First-principles data

Crystal, Space group, Case, Theory, Remark, Result
interstitial hydrogen in amorphous tin zinc oxide (Sn:Zn = 1:1), -, 155-atom model no. 3, DD-PBE0 + transition-state theory with r2SCAN prefactors, "a learned potential made the glass; the activation energy is too high, to judge by measurements on In-Ga-Zn oxides", "log10 of the defect's diffusivity in cm²/s (charge +1, at 100 °C) -15.9; log10 of the defect's diffusivity in cm²/s (charge +1, at 200 °C) -12.9; log10 of the defect's diffusivity in cm²/s (charge +1, at 300 °C) -11.1; log10 of the defect's diffusivity in cm²/s (charge +1, at 400 °C) -9.9"
the aqueous oxidation of the Ge-Ge bond of Ge(OH)3-GeH3 (a cluster model of germanium) by H2O2 with F⁻, -, "3 further explicit waters, etchant at 1 mol/L, its parts already together, multistep oxidation", ωB97M-V/SMD//B3LYP-D4, "this method missed its lab check; probably too high, as this functional overestimates saddles with a long O-O bond", "electronic energy of the second transition state relative to the separated reactants (Ge-O forms, Ge-Ge breaks, O-O breaks and 2 H transfers) 68.9 kJ/mol"
anatase titanium dioxide, "I4₁/amd, no. 141", "substitutional vanadium impurity at the Ti site, charge 0, spin 1/2, about Cs symmetry, nucleus: O with 2 Ti at 1.91 to 1.97 Å and 1 V at 1.95 Å, 1.95 Å from the atom with the most spin, mean of 2 alike", r2SCAN on HSE06 geometries, in a test radical the isotropic part was over 25% off the all-electron value, isotropic ¹⁷O hyperfine coupling a -0.70 MHz; axial ¹⁷O hyperfine coupling b (A∥ = a + 2b) -3.25 MHz
(101̄0) surface of GaN with one NH₂ group bonded to each outermost gallium and one hydrogen atom to each outermost nitrogen, -, "band of the antisymmetric N-H stretch of weakly hydrogen-bonded NH2 bonded to Ga and Hf (one mode per cell) at the reacting site after the step N-H* + HfCl4 → N-HfCl3* + HCl, slab model with a cell area of 1.0 nm²", r2SCAN+rVV10, the product may have lower forms; rough for a hydrogen-bonded group, anharmonic wavenumber (Morse estimate) 3313 cm-1
(101̄4) surface of CoCl₂, -, "ligand transfer Cl* + Al(CH3)3 → CH3* + AlCl(CH3)2, which hands CH3 to a top Co atom (originally bonded to 5 Cl), in-plane supercell area: 1.49 nm2", r2SCAN+rVV10, not checked against measurements, adsorption energy before reaction (negative if bound) -1.08 eV; reaction energy (from the separated reactants to the separated products) 0.63 eV
CNH* → NH* + C* on Si/Ti-terminated Ti₅Si₃(0001), -, -, harmonic transition-state theory on rev-vdW-DF2, this method missed its lab check on barriers; the program warned about an electronic state; an adsorbed atom has sunk below the surface; no saddle was found on the path, "log10 of the backward rate constant in s⁻¹ (300 °C, per site at unit coverages) -16.1"
RuCl₂(CO)₃* dissociation into RuCl₂(CO)₂* and CO* on Ru(0001) with 3.9 preadsorbed CH₃ per nm², -, periodic surface cell of 1.02 square nanometres, harmonic transition-state theory on optB88-vdW//rev-vdW-DF2, "the same calculation in rev-vdW-DF2 missed its lab check on clean surfaces' barriers; it may split as it lands; may be too fast, as any rise to the separated fragments isn't counted", log10 of the forward rate constant in s⁻¹ (200 °C) 9.2; log10 of the forward rate constant in s⁻¹ (300 °C) 9.7; log10 of the forward rate constant in s⁻¹ (400 °C) 10.1
carbon, "Fd3̄m, no. 227", "interstitial Ar, charge state q = 0", r²SCAN, -, distance from Ar to C (the nearest C) 1.47 Å; stretching force constant between Ar and C (the nearest C) 49.0 eV/Å²; distance from Ar to C (the 2nd to 3rd nearest C) 1.69 Å; stretching force constant between Ar and C (the 2nd to 3rd nearest C) 16.7 eV/Å²
B4 zinc oxide, -, "substitutional Re impurity at the Zn site, charge +3, spin 1, about C3v symmetry, nucleus: O with 1 Re at 1.86 Å and 3 Zn at 2.12 to 2.23 Å, 1.86 Å from the atom with the most spin, mean of 3 alike", HSE06, -, principal ¹⁷O hyperfine value (smallest in size) 4.17 MHz; principal ¹⁷O hyperfine value (middle in size) 6.51 MHz; principal ¹⁷O hyperfine value (largest in size) -18.9 MHz; core-polarization part of the isotropic ¹⁷O hyperfine coupling 4.15 MHz
"Si(100)-(2×1), with one OH and one H on each dimer, and every OH on the same side of the row, after 3.4 exchanges per nm² of OH for Cl", -, "one impact of a neutral 25 eV Ar atom, incident along the normal, on a line that passes 1.39 Å from Cl 1.9 Å above the top and 1.74 Å from Si 0.1 Å below the top, slab at 0 K, depths below the host's highest atom, negative above it", r2SCAN molecular dynamics, "one trajectory, not a mean", kinetic energy of the projectile (at 40.7 fs) 15.93 eV; kinetic energy of the projectile (at 89.3 fs) 8.71 eV; kinetic energy of the projectile (at 242.2 fs) 1.24 eV; kinetic energy of the projectile (at 384.9 fs) 1.13 eV; kinetic energy of the projectile (at 521.5 fs) 1.71 eV
Ge(110):H (1 ML H on the top Ge atoms) after adsorption of 26.5 O per nm², -, in-plane supercell area: 1.36 nm2, RPBE//r2SCAN+rVV10, "a rebuilt layer, which a real surface needn't reach; r2SCAN+rVV10 missed its lab check on level shifts", shift of the vacuum level from the unmodified surface (against the potential deep in the slab) 1.40 eV
B1 magnesium oxide, -, "complex of a substitutional B impurity at the Mg site and a substitutional Li impurity at the Mg site, charge 0, atom: O with 1 B at 1.40 Å, 4 Mg at 2.17 to 2.47 Å and 1 Li at 2.23 Å, 1.4 Å from the defect", r2SCAN ΔSCF, such values missed their lab check, core-level O 1s binding-energy shift (relative to the perfect crystal) 1.67 eV; initial-state part of the O 1s shift (relative to the perfect crystal) 1.50 eV; final-state (screening) part of the O 1s shift (relative to the perfect crystal) 0.17 eV
Pd₂Al₃, "P3̄m1, no. 164", "free-standing 0.76 nm diameter [2-1-10] nanowire, 12-atom Al₇Pd₅ repeat unit", r²SCAN, -, share of the bulk's bonds lost in the ideal cut (bonds of up to 3.08 Å) 33 %; share of undercoordinated atoms in the ideal cut 83 %
the reaction Ni(dmap)2* → Ni(CH3N(CH3)CH2C(CH3)O)(dmap)* + H* on Al/Ni-terminated NiAl(110) precovered with 4.9 C2H5 per nm², -, "1.64 nm² cell, dmap: 1-dimethylamino-2-propoxide", rev-vdW-DF2, "this method missed its lab check on clean surfaces' barriers; the barrier may be too high, as the path starts above the reactants' lowest state", activation barrier from the adsorbed reactant 1.20 eV; energy of the transition state relative to the gas-phase reactant 0.41 eV
"Cd-substituted h-BN monolayer with an adjacent V_N, Cd on the B sublattice, free-standing", -, -, rev-vdW-DF2, depends on the cell's size; not checked against measurements, binding energy (positive if they attract) (between neutral defects) 6.78 eV
"GaAs(110), with one OH on each top Ga and one H on each top As", -, "etch step *Ga + *OH + HCl(g) + H2O(g) → *Ga-Cl + H2O(g) + H2O(g) (HCl turning OH into H2O, with H2O as the proton's relay), 1.35 nm² cell", ωB97M-V//r2SCAN+rVV10, "not checked against measurements; a better way to the gas may need less; a higher saddle may lie on the way; a lower path may exist; the saddle covers only a later part of the step; the saddle may be that of another motion; the surface is metastable, as it has a lower form", "overall barrier (largest rise from any state to a later one, desorption included) 1.33 eV"
hydroxylated monoclinic ZrO₂(001) (7.5 bridging OH per nm²) with adsorbed O₃, -, 0.93 intact molecules per nm², RPBE-D3//r2SCAN+rVV10, not checked against measurements, adsorption energy (negative if bound) -0.35 eV
scandium trialuminide, "Pm3̄m, no. 221", "randomly placed Ag atoms on Al sites, 12.0 defects per 100 lattice sites, i.e. 16% of the Al sublattice, static lattice, directionally averaged", PBEsol + Kubo-Greenwood, -, residual resistivity 63.5 μΩ cm; residual resistivity per defect concentration 5.3 μΩ cm per % of sites
[WF₂(OH)₂(H₂O)₂] dissolved in water, -, "oct., spin mult. 3", B3LYP-D4/C-PCM with 12 explicit outer waters, -, mean bond length from W to F 2.013 Å; mean bond length from W to hydroxide 1.958 Å; mean bond length from W to water 2.173 Å; number of hydrogen bonds donated to the outer waters 6; number of hydrogen bonds accepted from the outer waters 5
Co/Si-terminated CoSi₂(110) with one Si atom 3.8 Å below the surface replaced by Sc, -, -, rev-vdW-DF2, this method missed its lab check on pure metals, "substitution energy (Sc taken from solid Sc, Si returned to solid Si) 0.18 eV"
the reaction cyclo[CH2CH2CH2CH2CH2]* → cyclo[CH2CH2CH2CH2CH]* + H* on Mo/Si-terminated tetragonal MoSi2(110), -, -, r2SCAN+rVV10//rev-vdW-DF2, not checked against measurements, reaction energy (each species adsorbed separately) 0.40 eV
acetylacetonate transfer from adsorbed Al(N(CH₃)₂)(acac) to the Al/Ru-terminated RuAl(110) surface leaving adsorbed Al(N(CH₃)₂), -, acac: acetylacetonate, harmonic transition-state theory on optB88-vdW//rev-vdW-DF2, the same calculation in rev-vdW-DF2 missed its lab check on barriers; DFT didn't follow the whole path, "log10 of the forward rate constant in s⁻¹ (200 °C) 0.7; log10 of the forward rate constant in s⁻¹ (300 °C) 2.8; log10 of the forward rate constant in s⁻¹ (400 °C) 4.3; log10 of the backward rate constant in s⁻¹ (300 °C, per site at unit coverages) 10.0"
baddeleyite-type hafnium oxide, -, "complex of a substitutional S impurity at the O site and a substitutional S impurity at the O site, defect charge -1, S = 1/2, O positions (3 × Hf, d_avg = 2.08 Å) and (3 × Hf, d_avg = 2.08 Å), ~C1 point symmetry", PBEsol on HSE06 geometries, -, net spin on all the Hf atoms 0.63 electrons; net spin on all the O atoms 0.35 electrons; net spin on all the S atoms 0.02 electrons
InGaZnO₄ in the amorphous phase, -, "O atom (bonded to 1 In, 1 Ga and 1 Zn; 3.55 Å from the defect) at interstitial H (charge +1; as a hydroxyl; nearest metals Ga at 2.5 Å, Ga at 2.5 Å, In at 2.8 Å, In at 2.8 Å and Ga at 3.2 Å)", HSE06 on r2SCAN geometries, such values missed their lab check; a learned potential made the glass; includes a lasting rearrangement of the glass, quadrupole coupling C_Q of ¹⁷O 6.25 MHz